DFT results

1. Mg4In3Ga2 (C2/m): HSEsol N(E) within ~0.4 eV of E_F 0.329 states/eV per atom
2. monoclinic NaPSe₃ (C2/m, no. 12), (1 1 0)-oriented surface, 12.0-Å-thick slab: HSE06 hybrid DFT electron affinity χ 3.85 eV
3. LaCuGa3 (I4mm), (100) surface, 6.4 Å film: GGA-PBEsol WF 3.91 eV
4. tetragonal Ti₃Ru₂Au (P4/mmm, no. 123), neutral gold vacancy (VAu), 24-atom simulation cell, with respect to the elemental phases: MACE-MPA-0 (machine-learned potential) E_form 1.79 eV
5. tetragonal LaIrCoSi₂ (I-4m2, no. 119): MS-PBEl N(E) within ~0.4 eV of E_F 0.451 states/eV per atom
6. monoclinic La₄GaSb (C2/c, no. 15), neutral gallium vacancy (VGa), simulation box of 24 atoms: r2SCAN meta-GGA N(E) within ~0.4 eV of E_F 1.097 states/eV per atom
7. monoclinic Sc₆Mn₃Al₂GaC₃ (C2/m, no. 12): PET-OMat-S (machine-learned potential) aggregate shear-wave velocity V_S 4.396 km/s, Θ_D (elastic) 583.9 K
8. orthorhombic Rb₂Mg₂BiAs (Imma, no. 74): PET-OMat-S (machine-learned potential) G_Hill 11.93 GPa, modulus of elasticity (Hill average) 29.12 GPa, frequency of the highest optical mode at Γ in the computed cell 265.3 cm⁻¹, mixing energy relative to RbMgAs and RbMgBi in the P4/nmm structure 16.20 meV/atom, Poisson's ratio ν_H in the Hill approximation 0.220, longitudinal wave speed c_L in a polycrystal 2.840 km/s
9. tetragonal Pt₄NiAg (P4/mmm, no. 123): MACE-MPA-0 (machine-learned potential) bulk elastic modulus 199 GPa
10. Cd4HgSTe4 (R3m): GGA-PBEsol mean atomic volume 32.2 Å^3/atom
11. triclinic Sr₃Ag₃Zn₇Ga (P-1, no. 2), pair arrangement: intermediate: MACE-MPA-0 (machine-learned potential) energy of the pair relative to the two isolated defects 0.017 eV
12. Ti4RuPd (P4/mmm), (101) surface, 5.8 Å film: r2SCAN meta-GGA average nearest-neighbor distance 2.564 angstrom, slab thickness between the outermost nuclei 4.876 angstrom, minimum atomic pair distance r_min 2.398 angstrom
13. tetragonal LaCo₂As₂ (I4/mmm, no. 139): PET-OMat-S (machine-learned potential) E_f -0.75 eV per atom
14. orthorhombic CsLi₂Sb (Pmmn, no. 59), (1 0 0)-oriented surface, 14.3-Å-thick slab: HSE06 hybrid DFT surface energy per unit area 0.44 J m⁻²
15. tetragonal YIrPtSi₂ (P4/nmm, no. 129), (1 0 0)-oriented surface, 4.1-Å-thick slab: HSE06 hybrid DFT (remark: doubtful: it includes the strain energy of another functional's geometry) surface energy per unit area 1.91 J m⁻²
16. rhombohedral TaVMo₂O₁₁ (R3m, no. 160), 2D slab, 2-layer: HSE03 calculated band gap E_g 1.81 eV